At the r2SCAN+rVV10 level, a free-standing (110) film of 6 cation layers cut from rutile (P42/mnm) TiO2 (2×1 cell, bare, doped with 2 Al for Ti and 1 O vacancy per 38 Å² cell, dopants in the middle layers) (remark: not checked against measurements) shows a mean CN_eff(Al) of 4.8, a mean Al bond distance of 1.842 Å, an average Bader charge on the aluminum atoms of 2.50 e, a shortest Al–Al distance of 2.59 Å, a separation of the closest Al–V_O pair of 2.24 Å and a mean change in the vectors of bonds distant from the dopant sites of 0.02 Å.
At the r2SCAN+rVV10 level, a free-standing (111) film of 6 cation layers cut from monoclinic (P21/c) HfO2 (bare, doped with 2 Al for Hf and 1 O vacancy per 49 Å² cell, dopants in the second cation layer) (remark: not checked against measurements) shows a mean CN_eff(Al) of 4.6, a mean Al bond distance of 1.843 Å, an average Bader charge on the aluminum atoms of 2.50 e, a shortest Al–Al distance of 3.18 Å, a separation of the closest Al–V_O pair of 2.66 Å and a mean change in the vectors of bonds distant from the dopant sites of 0.01 Å.